Simulation summary

Co3GeSi2 (P21)
functional: DFT-PBEsol
calculated density: 7.69 g/cm3
total DOS at the Fermi energy: 0.19 per eV per atom

Cr2N (Pnnm, #58)
functional: DFT-PBE
calculated density: 6.72 g/cm3
energy relative to the most stable decomposition products: 7 meV/atom
atomization energy per atom: 4.89 eV/atom
total DOS at the Fermi energy: 0.86 per eV per atom
observed: Cr2N (P-31m): density 6.51 g/cm³ (X-ray density); Cr2N (hexagonal, P-31m): cohesive energy 4.78 eV per atom (atomization enthalpy at 298 K, thermochemical cycle)

Pb3Ga10GeO20 (C2/m)
functional: DFT-r2SCAN
calculated density: 6.42 g/cm3
energy relative to the most stable decomposition products: -6 meV/atom
atomization energy per atom: 4.80 eV/atom

CaLiP (Pnma, #62)
functional: DFT-PBE
calculated density: 2.26 g/cm3
energy relative to the most stable decomposition products: -80 meV/atom
atomization energy per atom: 3.39 eV/atom

FeTiSi (Pnma, #62)
functional: DFT-r2SCAN
calculated density: 5.44 g/cm3
energy relative to the most stable decomposition products: -33 meV/atom
atomization energy per atom: 5.32 eV/atom
total DOS at the Fermi energy: 0.25 per eV per atom
observed: FeTiSi (ordered Fe2P-type superstructure, orthorhombic, Ima2): density 5.51 g/cm³ (X-ray density)

Mn2PrBaO5 (P4/mmm, #123)
functional: DFT-r2SCAN
calculated density: 6.41 g/cm3
energy relative to the most stable decomposition products: -37 meV/atom
total DOS at the Fermi energy: 0.08 per eV per atom

VNb4S8 (P63/mmc, #194)
functional: DFT-PBEsol
calculated density: 5.01 g/cm3
total DOS at the Fermi energy: 0.36 per eV per atom

Zn2BaGe2 (I4/mmm, #139)
functional: DFT-r2SCAN
calculated density: 6.35 g/cm3
energy relative to the most stable decomposition products: -32 meV/atom
atomization energy per atom: 2.99 eV/atom
total DOS at the Fermi energy: 0.16 per eV per atom

TiFe2MgO6 (R3, #146)
functional: r2SCAN+U
calculated density: 4.54 g/cm3

OsFeCl8 (P2, #3)
functional: r2SCAN+U+rVV10
calculated density: 3.65 g/cm3

Cs4Fe5O10 (I-4)
functional: r2SCAN+U
calculated density: 4.53 g/cm3
energy relative to the most stable decomposition products: 78 meV/atom
total DOS at the Fermi energy: 0.52 per eV per atom

rhombohedral Co7La2
functional: DFT-PBE
calculated density: 8.40 g/cm3
energy relative to the most stable decomposition products: 41 meV/atom
atomization energy per atom: 4.86 eV/atom
total DOS at the Fermi energy: 1.65 per eV per atom